Computed values

DFT-PBEsol predicts that an Y-for-La substitution (Y_La) (site 1 of 2) in La6Sb5Se (#12) (1 in 18) has a density of states within about 0.4 eV of the Fermi energy of 0.259 states/eV per atom.

r2SCAN+D3(BJ) predicts that C substituting for N (site 2 of 6) in HfZrTi4N6 (P3m1) (1 in 24) has a density of states within about 0.4 eV of the Fermi energy of 0.377 states/eV per atom.

MS0 gives a neutral Ru vacancy (Vac_Ru) (4-fold site) in V2Ru3 (#139) (25-atom cell) a density of states within about 0.4 eV of the Fermi energy of 0.733 states/eV per atom.

r2SCAN+SOC gives an As-for-Sn substitution (As_Sn) in LaIrSn (#157) (1 in 9) a density of states within about 0.4 eV of the Fermi energy of 0.506 states/eV per atom.

r2SCAN+D3(BJ)-ATM+SOC predicts that Ta substituting for Sc in ScAg2Sb (P4/mmm) (1 in 8) has a density of states within about 0.4 eV of the Fermi energy of 0.317 states/eV per atom.

r2SCAN+SOC gives Cr substituting for W in WCo2Al (P4/mmm) (1 in 8) a density of states within about 0.4 eV of the Fermi energy of 0.519 states/eV per atom.

SCAN+rVV10 gives Li2WF6 (#162) a density of states within about 0.4 eV of the Fermi energy of 0.859 states/eV per atom.

hybrid DFT (HSE06) gives a P-for-O substitution (P_O) in Cu6InO8 (#139) (1 in 16) a density of states within about 0.4 eV of the Fermi energy of 0.269 states/eV per atom.

DFT (LDA) predicts that a neutral Rh antisite on the Sn site (Rh_Sn) in YRh3Sn2 (#183) (36-atom cell) has a density of states within about 0.4 eV of the Fermi energy of 0.537 states/eV per atom.

hybrid DFT (HSE06) gives a Sc-for-vanadium substitution (Sc_V) (site 2 of 2) in WV2IrO8 (#44) (1 in 6) a density of states within about 0.4 eV of the Fermi energy of 0.003 states/eV per atom, a total spin magnetic moment of the cell of 7 Bohr magnetons and a largest atomic spin magnetic moment of 1.564 Bohr magnetons.

DFT-PBEsol gives a neutral Zn antisite on the Ti site (Zn_Ti) (next to 3 N) in Ti3ZnCN (#164) (48-atom cell) a density of states within about 0.4 eV of the Fermi energy of 0.463 states/eV per atom.

HSE12s gives Fe5Co (#10) (remark: doubtful: the cell isn't fully relaxed) a density of states within about 0.4 eV of the Fermi energy of 0.409 states/eV per atom, a spin polarization P close to the Fermi level of -42.99 % and a largest atomic spin magnetic moment of 3.508 Bohr magnetons.

DFT-PBEsol predicts that Sr2Mn4Si3Ge (Amm2) has a density of states within about 0.4 eV of the Fermi energy of 0.618 states/eV per atom, a spin polarization P close to the Fermi level of -31.02 %, a VRH shear modulus G of 59.89 GPa, a Young's modulus E in the Hill approximation of 144.2 GPa, a highest Gamma-point phonon wavenumber of the calculated cell of 379.8 1/cm and a largest atomic spin magnetic moment of 2.007 Bohr magnetons.

DFT-PBEsol gives PuPt5 (F-43m) (remark: not the ground state) a density of states within about 0.4 eV of the Fermi energy of 1.735 states/eV per atom, a spin polarization P close to the Fermi level of 62.12 % and a largest atomic spin magnetic moment of 4.542 Bohr magnetons.

r2SCAN+D3(BJ) predicts that a Hf-for-Nb substitution (Hf_Nb) in A15 Nb3Si (#223) (1 in 24) has a density of states within about 0.4 eV of the Fermi energy of 1.005 states/eV per atom.

DFT-PBEsol predicts that a neutral Ag vacancy (site 4 of 4) in Ag4Al3 (P1) (28-atom cell) has a density of states within about 0.4 eV of the Fermi energy of 0.313 states/eV per atom.

DFT (r2SCAN) predicts that Mg6Tl3InGa6 (C2) has a density of states within about 0.4 eV of the Fermi energy of 0.347 states/eV per atom.

BEEF-vdW gives a Te-for-Sb substitution (Te_Sb) in Sc4AsSbBi2 (#10) (1 in 4) a density of states within about 0.4 eV of the Fermi energy of 0.285 states/eV per atom.

HISS predicts that a neutral Pt vacancy in Ca2PtPdSn4 (Amm2) (32-atom cell) has a density of states within about 0.4 eV of the Fermi energy of 0.289 states/eV per atom.

DFT-PBEsol predicts that a Ge-for-Sb substitution (Ge_Sb) in Zr5RuSb3 (#193) (1 in 12) has a density of states within about 0.4 eV of the Fermi energy of 0.707 states/eV per atom.

DFT (r2SCAN) predicts that the neutral O interstitial (O_i) in Cs2PbPdCl6 (#225) (40-atom cell) has a density of states within about 0.4 eV of the Fermi energy of 0.344 states/eV per atom.

DFT-PBEsol predicts that CoPdSb2 (#164) has a density of states within about 0.4 eV of the Fermi energy of 0.601 states/eV per atom.

hybrid DFT (HSE06) gives Pt5NiAl9 (#156) a density of states within about 0.4 eV of the Fermi energy of 0.168 states/eV per atom.

TM gives YPdGa2Al4 (#123) a density of states within about 0.4 eV of the Fermi energy of 0.219 states/eV per atom.